Computed values

[DFT-PBEsol] Pb3Zr2Se7 [I4/mmm]: enthalpy of formation = -0.7 eV atom⁻¹
[PET-MAD-S 1.6+D3(BJ) (machine-learned potential)] trigonal Mo2S3Se [P-3m1]: enthalpy of formation = -1.0 eV atom⁻¹
[DFT (LDA)] hexagonal Sn2SiC [P-6m2]: enthalpy of formation = 2.0 eV atom⁻¹
[MACE-MPA-0 (machine-learned potential)] cubic intermetallic AuAgPb2 [Fm-3m]: enthalpy of formation = 0.0 eV atom⁻¹
[PET-OMat-S+D3(BJ) (machine-learned potential)] monoclinic magnesium mercury selenide (Mg3HgSe4) [Pm]: enthalpy of formation = -0.9 eV atom⁻¹
[optB88-vdW] TaTi3Si3Ge [Pm]: enthalpy of formation = -0.3 eV atom⁻¹
[DFT-PBE] orthorhombic Al2AsSb [C222]: enthalpy of formation = -0.3 eV atom⁻¹
[PET-OMAD-S (machine-learned potential)] monoclinic tungsten molybdenum nitride (WMo3N4) [C2/m]: enthalpy of formation = -0.6 eV atom⁻¹
[DFT-PBE] hexagonal Cd3SeTe2 [P63mc]: enthalpy of formation = -0.5 eV atom⁻¹
[DFT-PBE] Y2ScAlN4 [Pmm2]: enthalpy of formation = -1.4 eV atom⁻¹
[DFT-r2SCAN] GeSb2Se4 [R-3m] (remark: doubtful: it includes the strain energy of another functional's geometry): enthalpy of formation = 0.0 eV atom⁻¹
[SevenNet-l3i5 (machine-learned potential)] Y2LuScO6 [R3], R3 order with 54% unlike pairs: enthalpy of formation = -3.5 eV atom⁻¹
[DFT-PBE] TiWS3Te [P3m1] (remark: doubtful: it includes the strain energy of another functional's geometry): enthalpy of formation = -0.8 eV atom⁻¹
[DFT (LDA)] Ni3Cu3Al2 [R-3m] (remark: doubtful: it includes the strain energy of another functional's geometry): enthalpy of formation = -0.3 eV atom⁻¹
[DFT-PBEsol] hexagonal tantalum hafnium nitride (Ta2HfN3) [P-6m2]: enthalpy of formation = -1.2 eV atom⁻¹
[DFT-PBE] orthorhombic titanium vanadium oxide (TiVO4) [Cmmm] (remark: doubtful: it includes the strain energy of another functional's geometry): enthalpy of formation = -2.7 eV atom⁻¹